Computed values

La2CuAg (Amm2, orthorhombic); r²SCAN (remark: the magnetic order is undecided); net magnetic moment: 0.09 μB/atom
Pb2B2O5 (P1, triclinic); HSE06; net magnetic moment: 0.00 μB/atom
Sr4CaO5 (I4/m); PBE0; net magnetic moment: 0.00 μB/atom
AgCuCdSiTe4 (I-4, tetragonal); HSE06; net magnetic moment: 0.00 μB/atom
KSmO2 (R-3m, rhombohedral); r²SCAN (remark: 4f moments left out); net magnetic moment: 0.00 μB/atom
LaBi2O4I (P4/mmm, tetragonal); HSE06; net magnetic moment: 0.00 μB/atom
Cd2(SO4)(OH)2 (C2/c, monoclinic); HSE06; net magnetic moment: 0.00 μB/atom
KSmMo2O8 (I-4, tetragonal); r²SCAN (remark: 4f moments left out); net magnetic moment: 0.00 μB/atom
Ca7Tl3O2 (Cmmm, orthorhombic); vdW-DF-cx; net magnetic moment: 0.00 μB/atom
Cu2CdZn3Ga2S8 (P1, triclinic); r²SCAN; net magnetic moment: 0.00 μB/atom
rock-salt NaBr; r²SCAN+rVV10; net magnetic moment: 0.00 μB/atom
CaAg2S2 (I41/amd); r²SCAN+rVV10; net magnetic moment: 0.00 μB/atom
K2Zn3GeP4 (C222); r²SCAN+rVV10; net magnetic moment: 0.00 μB/atom
KCdGeAs2 (P-1); r²SCAN+rVV10; net magnetic moment: 0.00 μB/atom
Cd2Sn2SbP3 (C2); r²SCAN+rVV10; net magnetic moment: 0.00 μB/atom
Nb2CAs MAX phase (P63/mmc); r²SCAN; net magnetic moment: 0.00 μB/atom
Hf6CN2 (P-31m); r²SCAN; net magnetic moment: 0.10 μB/atom
ZrSnSe4 (Imm2); rev-vdW-DF2; net magnetic moment: 0.00 μB/atom
ZrMo7 (P4/mmm, tetragonal); r²SCAN; net magnetic moment: 0.00 μB/atom
CdIn4As4Se (Cm, monoclinic); r²SCAN+rVV10; net magnetic moment: 0.00 μB/atom
In2Ta3S6 (R32, rhombohedral); r²SCAN; net magnetic moment: 0.00 μB/atom
LiMgGaF6 (P4_2nm, tetragonal); r²SCAN0; net magnetic moment: 0.00 μB/atom
Ni3Zn4 (P63/m); r²SCAN; net magnetic moment: 0.00 μB/atom
MnRuGe (C2/m, monoclinic); r²SCAN; net magnetic moment: 0.11 μB/atom
C6N16 (P63/m); HSE06; net magnetic moment: 0.00 μB/atom
Ho4Cd (I4/mmm, tetragonal); vdW-DF-cx (remark: 4f moments left out); net magnetic moment: 0.00 μB/atom
MnIn2F6 (Imma, orthorhombic); r²SCAN+U; net magnetic moment: 0.00 μB/atom
Ti6Ga2C (P-3m1, trigonal); r²SCAN; net magnetic moment: 0.00 μB/atom
PbY2Te4 (P2/m); HSE06; net magnetic moment: 0.00 μB/atom
FeIn(BO3)2 (R-3); r²SCAN+U; net magnetic moment: 0.00 μB/atom
HgP4 (P-3m1, trigonal); r²SCAN+D4; net magnetic moment: 0.00 μB/atom
Ho3Co2Al5 (P4/mbm, tetragonal); r²SCAN (remark: 4f moments left out); net magnetic moment: 0.00 μB/atom